Calculated properties

Q: What does HSE06 give for Ti₃Sn₂V(PO₄)₆ (No. 146)?
A: The computed minimum direct band gap is 1.65 eV and the computed electronic band gap E_g with SOC included is 1.63 eV.

Task: estimate the r2SCAN result for CsV2O4(IO3)3 (Ima2).
Answer: distance to the convex hull 0.0 meV atom⁻¹, atomization energy per atom 3.95 eV per atom, crystal density 4.61 g/cm³ and heat of formation with spin-orbit effects included -1.265 eV per atom

Q: What does r²SCAN+rVV10 shifted to the HSE06 gap give for CuMoTeO₆ (No. 113)?
A: The RI (long-wavelength limit) is 2.22, the electronic contribution to the dielectric constant is 4.94, the RI at 589 nm is 2.35, the Δn(λ → ∞) is 0.236, the double refraction for 589 nm light is 0.324 and the Abbe number V_d is 8.6.

Q: What does r2SCAN give for Ba₂ScGeO₆ (No. 225) (remark: metallic, and in good metals electrons carry most of the heat)?
A: The bulk-to-shear modulus ratio is 1.90, the longitudinal sound velocity is 6.53 km/s, the S-wave velocity V_S is 3.63 km/s, the v_m is 4.04 km/s, the T_D is 510 K and the κ_ph,min is 1.4 W/mK.

Q: What does r2SCAN give for AgZr₂S₄ (No. 227)?
A: The absorption cross section per unit volume of a small sphere in water from 400 to 700 nm is 8.3 μm²/μm³ and the absorption cross section per unit volume of a small sphere in water from 700 to 1350 nm is 7.0 μm²/μm³.

Task: estimate the r2SCAN result for Sc₂Pt₄GaSn (No. 38).
Answer: average Bader charge of Sc 1.71 e, average Bader charge of Pt -1.14 e, average Bader charge of Ga 0.54 e and average Bader charge of Sn 0.59 e

Q: What does r²SCAN+rVV10 give for Tl6TaVS8 (P-43m)?
A: The distance between the nearest vanadium and sulfur atoms is 2.16 angstrom, the distance between the nearest tantalum and sulfur atoms is 2.28 angstrom and the distance between the nearest thallium and sulfur atoms is 3.09 angstrom.

Task: estimate the r2SCAN result for Sr₂MgAu₃Ge₄ (No. 115).
Answer: Au 5d orbital occupancy per atom 9.6, occupied Au 5d band centre relative to E_F -5.09 eV, Ge 4s orbital occupancy per atom 1.7, occupied Ge 4s band centre relative to E_F -8.33 eV, Ge 4p orbital occupancy per atom 3.4 and occupied Ge 4p band centre relative to E_F -2.82 eV

Task: estimate the r2SCAN result for Cu₂GaSe₂S (No. 9).
Answer: Fermi-level density of states 0.49 per eV per atom

Task: estimate the r²SCAN+rVV10 shifted to the HSE06 gap result for Na₃Sr₂YbSb₂As (No. 38).
Answer: refractive index for 589 nm light polarised parallel to the a-axis 2.71, refractive index n along [010] at λ = 589 nm 3.08 and refractive index for 589 nm light polarised parallel to the c-axis 2.96

Q: What does r2SCAN give for Sr₂Zn₄Ga₃Ge (No. 115)?
A: The distance between the nearest zinc and gallium atoms is 2.53 angstrom, the distance between the nearest zinc and germanium atoms is 2.61 angstrom and the distance between the nearest strontium and zinc atoms is 3.31 angstrom.

Task: estimate the r2SCAN result for DyFe₂B₂ (No. 139).
Answer: formation energy -0.36 eV per atom

Q: What does HSE06 give for α-Sr₂Cu(BO₃)₂?
A: The computed bandgap energy is 3.76 eV.

Q: What does r²SCAN+rVV10 give for C₁₈H₁₂CuKN₂O₂ (No. 2)?
A: The hole effective mass along a direction 15° from [11−1] is 17 m_e.

Q: What does r²SCAN+rVV10 give for Sr3Ni2Cu2Sb4 (P-3m1)?
A: The V/N is 24.6 Å3/atom.

Q: What does r2SCAN give for La₈Au₂Al (No. 44)?
A: The V_zz at the Al nucleus is -0.84 ×10²¹ V/m², the Al-site field-gradient asymmetry parameter is 0.40, the Al quadrupolar coupling magnitude is 2.98 MHz and the highest zero-field quadrupole resonance frequency of the Al nuclei is 0.867 MHz.

Q: What does r2SCAN give for Ti4BN2 (Cmcm)?
A: The interband ε_2 at 0.5 eV is 48, the interband ε_2 at 0.75 eV is 47, the interband ε_2 at 1 eV is 41, the interband ε_2 at 1.25 eV is 32, the interband ε_2 at 1.5 eV is 22 and the interband ε_2 at 2 eV is 16.

Q: What does r2SCAN give for ScNpTiO₆ (No. 102)?
A: The electron eff. mass (ab plane) is 7.4 m_e and the electron effective mass m_e* along the c direction is 2.7 m_e.

Q: What does r²SCAN+rVV10 give for K₂Cd₃Ge₂S₈ (No. 5)?
A: The CBM effective mass is 0.31 m_e.

Q: What does r²SCAN+rVV10 shifted to the HSE06 gap give for NaTlSrCl₆ (No. 163)?
A: The direct absorption onset at α = 1 μm⁻¹ is 3.61 eV, the computed absorption onset energy minus bandgap is 0.03 eV, the direct absorption onset at α = 10 μm⁻¹ is 4.24 eV, the direct absorption coefficient at 589 nm is 0.00 per μm and the η_max of an ideal 0.5 μm thick solar cell (direct transitions only) is 0.8 %.

Q: What does r2SCAN give for RhPt₈Al₂ (No. 12)?
A: The worst-axis ρ_0λ is 21.2 ×10⁻¹⁶ Ω m².

Task: estimate the r2SCAN result for Ca₅N₂Se₂ (No. 12).
Answer: formation energy -1.49 eV per atom

Q: What does r2SCAN give for yttrium nickelate (YNiO₃) (No. 167)?
A: The mean atomic spin moment of nickel including its induced spin density is 1 μ_B.

Q: What does r2SCAN give for SrZnAsF (No. 129)?
A: The mean Sr Bader volume is 17.5 Å3, the mean Zn Bader volume is 14.4 Å3, the mean As Bader volume is 30.5 Å3 and the mean F Bader volume is 14.2 Å3.

Task: estimate the r²SCAN+U result for TiW₃(PO₄)₆ (No. 1).
Answer: distance to the convex hull 5 meV atom⁻¹ and crystal density 4.14 g/cm³

Q: What does r²SCAN+rVV10 give for Cs₃Tl₂NpSe₆ (No. 12)?
A: The computed bandgap energy is 0.00 eV.

Task: estimate the r²SCAN+rVV10 result for AuSeO₄ (No. 2).
Answer: Au 5d orbital occupancy per atom 9.1, occupied Au 5d band center relative to the valence band maximum -3.12 eV, Se 4p orbital occupancy per atom 1.5, occupied Se 4p band center relative to the valence band maximum -7.35 eV, O 2p orbital occupancy per atom 4.7 and occupied O 2p band center relative to the valence band maximum -4.50 eV

Q: What does r²SCAN+U give for BiMg₂MnO₆ (No. 63)?
A: The distance between the nearest manganese and oxygen atoms is 1.66 angstrom, the distance between the nearest magnesium and oxygen atoms is 1.98 angstrom and the distance between the nearest bismuth and oxygen atoms is 2.22 angstrom.

Task: estimate the r2SCAN result for Sc₂CuAl₈ (No. 123).
Answer: optical reflectivity R at 450 nm 60 %, optical reflectivity R at 550 nm 58 %, optical reflectivity R at 633 nm 53 % and optical reflectivity R at 650 nm 53 %

Q: What does r²SCAN+rVV10 give for La₈Sb₃Te₄S (No. 166)?
A: The Fermi-level density of states is 0.47 per eV per atom.

Task: estimate the r2SCAN result for Y₃Ni₂Si₄ (No. 12).
Answer: formation energy -0.89 eV per atom

Task: estimate the r2SCAN result for Zr₈Sn (No. 139).
Answer: orbital-resolved DOS at E_F for Zr 4d (eV⁻¹ per Zr atom) 0.97, orbital-resolved DOS at E_F for Sn 5s (eV⁻¹ per Sn atom) 0.054 and orbital-resolved DOS at E_F for Sn 5p (eV⁻¹ per Sn atom) 0.19